Compound; Space group; Case; Functional; Result
Fe2Pt3Ni3; Pmmm; neutral Ni vacancy (site 3 of 3), 32-atom cell; r2SCAN; "average outward displacement of the defect's nearest neighbors -0.015 Å; maximum change in position of a host atom 0.032 Å"
Sn5Ge9; Cm; neutral Ge-on-Sn antisite (site 5 of 5), 42-atom cell; HISS; mean density of states in a window of roughly ±0.4 eV centred on EF 0.038 states/eV per atom